First-principles data

Sn4Se3S5 [Cm] | HSE06+D3(BJ) | effective mass of electrons: 0.47 m0
Cs2CaI3Cl [Immm] | DFT (r2SCAN) | effective mass of electrons: 0.58 m0
tetragonal Cs₂TiBr₄Cl₂ [#139] | mTASK (remark: doubtful) | effective mass of electrons: 3.41 m0
rhombohedral Na₂SnGeCl₆ [#146] | DFT (LDA) | effective mass of electrons: 0.83 m0